DFT results

- wurtzite AlN in P63mc, C on N's site next to C on N's site, charge +1, spin 1/2, about Cs symmetry, nucleus: Al with 3 N at 1.89 Å and 2 C at 1.94 to 2.30 Å, 1.94 Å from the atom with the most spin: DD-PBE0 on HSE06 geometries (remark: this charge is never the stable one; the isotropic part lacks core polarization) isotropic ²⁷Al hyperfine coupling a -8.88 MHz, axial ²⁷Al hyperfine coupling b (A∥ = a + 2b) -0.60 MHz
- alpha-Al2O3, defect pair of the Al vacancy and a Hf substitutional on Al, charge -3, spin 1/2, about C1 symmetry, nucleus: Al with 6 O at 1.85 to 2.01 Å, 3.62 Å from the atom with the most spin: r2SCAN on HSE06 geometries (remark: the isotropic part lacks core polarization) isotropic ²⁷Al hyperfine coupling a 30.1 MHz, axial ²⁷Al hyperfine coupling b (A∥ = a + 2b) 1.53 MHz